Computed values

hydroxylated m-HfO₂(-111) with terminal and bridging OH coverages of 2.3 and 2.3 nm⁻², Ti atom (bonded to 4 F, and to 2 O of the surface) of intact adsorbed TiF4, surface coverage 0.76 nm⁻² by r2SCAN ΔSCF on r2SCAN+rVV10 geometries (remark: not checked against measurements; less sure, as electrons probably drifted into a level that the hole pulls down; less sure for a transition metal in a compound) → Ti 2p3/2 XPS peak shift in binding energy, referenced to Ti with 4 bonded F neighbours in TiF₄ vapour -3.13 eV, final-state effect on the Ti 2p3/2 core-electron binding energy shift from Ti bonded to 4 F in gaseous TiF₄ -2.65 eV
SiO₂(101) (α-cristobalite, 4.9 single silanols/nm²), reaction O-AlH2(NMe3)* + H2O → O-AlH(OH)(NMe3)* + H2 (co-reactant's ligand exchange; following O-H* + AlH3(NMe3) → O-AlH2(NMe3)* + H2; the grafted Al is bonded to one O of the surface), cell area 1.63 nm² by r2SCAN+rVV10 → vacuum-referenced highest occupied level of the reacted slab once any volatile product has desorbed -7.21 eV, lowest unoccupied energy level of the product slab with respect to vacuum, without any gaseous by-product -0.96 eV, reaction-induced change in the cell's outward surface dipole, with any gaseous byproduct removed, relative to the surface before the step 0.01 e Å
Mo₃Si in Pm-3n, K at the Mo position by PBEsol on r2SCAN geometries (remark: not checked against measurements) → solution energy of K relative to bulk K and bulk Mo 6.32 eV
w-AlN, complex of Hf at the Al position and Sc at the Al position, charge -1, spin 1, about Cs symmetry, nucleus: Hf with 5 N at 2.05 to 2.79 Å, part of the defect and with the most spin by HSE06 hybrid DFT (remark: hardly checked against measurements for such a metal; the orbital term is left out, and may be large; the isotropic part lacks core polarization) → A_iso(¹⁷⁷Hf) 50.1 MHz, axial part (A∥ − A_iso)/2 of the ¹⁷⁷Hf hyperfine tensor 6.06 MHz
amorphous In-Ga-Zn oxide (In:Ga:Zn = 1:3:6), In atom (neighbours O at 2.06, 2.09, 2.10, 2.15 and 2.28 Å; nearest metal Zn at 2.66 Å; 4.02 Å from the defect) at an O vacancy with one H 2.8 Å away (charge 0; as H on metal; the missing O was bonded to 2 In, 1 Ga and 1 Zn; the metals nearest to the vacant site are In at 1.2 Å, Zn at 1.9 Å, Ga at 2.5 Å, In at 3.2 Å and Zn at 3.4 Å) by HSE06 on r2SCAN geometries (remark: not checked against measurements; a learned potential made the glass; it may ionize in a larger cell; this method's Ga and In couplings were 30 to 70% too small in two measured radicals; the isotropic part lacks core polarization; this form is never the stable one in HSE06) → ¹¹⁵In isotropic hyperfine coupling constant 129 MHz, principal value of A(¹¹⁵In) with the smallest magnitude 126 MHz, ¹¹⁵In HFCC (intermediate-magnitude principal component) 126 MHz, ¹¹⁵In hyperfine coupling tensor principal component (largest in magnitude) 135 MHz
zero-bias junction of FE Hf₀.₅Zr₀.₅O₂(001) (Pca2_1) with Ta-terminated TaN(111) on both sides, 8 cation planes thick, ordered alloy, rock-salt TaN strained to fit the film, abrupt single-domain model, polarization counted from cubic fluorite, with 1 O added for each outermost cation at its top interface, polarized away from the top interface by TASK on r2SCAN+rVV10 geometries (remark: not checked against measurements) → out-of-plane electric field in the film (negative when opposite to the polarization) 5.6 MV/cm
HfZrO₄ in Pc, Mn at the Hf position, polar orthorhombic phase, Hf and Zr in alternate (001) planes, charge -1, spin 2, about C1 symmetry, nucleus: O with 1 Mn at 1.93 Å, 1 Hf at 2.14 Å and 1 Zr at 2.19 Å, 1.93 Å from the atom with the most spin by r2SCAN on HSE06 geometries (remark: in a test radical the isotropic part was over 25% off the all-electron value) → ¹⁷O Fermi contact term -0.80 MHz, electron–nuclear dipolar coupling constant T for ¹⁷O (A∥ = A_iso + 2T) 2.31 MHz
hydroxyl-terminated α-Al₂O₃(0001) at a bridging OH coverage of 15.3 nm⁻², Al atom (bonded to 3 H and N, and to O of the surface) of intact adsorbed AlH3(NEtMe2), surface coverage 0.73 nm⁻² by r2SCAN ΔSCF on r2SCAN+rVV10 geometries (remark: not checked against measurements) → core-level Al 2p3/2 binding-energy shift (relative to Al bonded to 3 H and N in gaseous AlH3(NEtMe2)) -1.05 eV, initial-state part of the Al 2p3/2 shift (relative to Al bonded to 3 H and N in gaseous AlH3(NEtMe2)) 0.07 eV, final-state (screening) part of the Al 2p3/2 shift (relative to Al bonded to 3 H and N in gaseous AlH3(NEtMe2)) -1.12 eV
MoSi₂ in I4/mmm, free-standing 1.19 nm thick (101) film, atomic layers: 12, termination: Si on Mo (both surfaces), as-cut outer layer spacing: 0.99 Å, adsorbate: F (ordered, top surface), coverage: 7.4 atoms/nm², temperature: 300 K, current direction: [1-1-1] by RPBE on rescaled r2SCAN geometries (remark: not checked against measurements) → G_ball/W 3.63 G₀/nm, specific ballistic conductance G_b/A 0.235 ×10¹⁵ S/m², ballistic G/A as a fraction of the bulk value 1.62, CRTA conductivity divided by the bulk value at identical τ 0.851, G_bal/G_bal,clean along the same crystal direction 0.576
adsorbed CHOH on a ruthenium (10-15) surface already covered with 1.8 ethylbenzene molecules per square nanometer, 1.69 nm² cell, PhEt: ethylbenzene by RPBE//rev-vdW-DF2 (remark: the same calculation in rev-vdW-DF2 missed its lab check on clean surfaces) → formation energy E_f with respect to gaseous CH₄, H₂O and H₂ 1.70 eV
InP:Sc (F-43m, N_Sc = 6.1×10²⁰ cm⁻³, 3.12% of In sites), periodically arranged neutral impurities, cell dimensions from r2SCAN+rVV10 for the undoped crystal, no spin-orbit interaction by TASK on r2SCAN geometries (remark: not checked against measurements) → ratio of doped to pristine conduction band velocity where E_F would lie with one electron per dopant, corrected for the array's zone folding 0.79, unfolded CB spectral weight at E_F assuming 1 e⁻ per dopant 79 %, contribution of scandium orbitals to the conduction band at the hypothetical Fermi surface for one electron per dopant 15 %, fraction of the conduction band on the replaced host atom prior to doping, at the filling level for one electron per dopant 1.7 %
4-atom W nanocluster on the clean (10-10) face of wurtzite-type ZnO, lowest total energy among the structures sampled, no cluster-surface reaction by DFT (PBEsol) (remark: the same calculation in r2SCAN+rVV10 missed its lab check; rests on an intact structure that is metastable against reacting with the surface) → E_b/n relative to isolated adatoms (positive = attractive) 2.22 eV, detachment energy of one atom to an isolated adatom 3.45 eV